| Compound | Space group | observed | Theory | Bulk modulus B [GPa] |
|---|---|---|---|---|
| jacobsite (manganese ferrite) | - | bulk modulus = 185 GPa (spinel) | vdW-DF-cx | 161 |
| K2Cd(CN)4 | Fd-3m | - | LDA | 21 |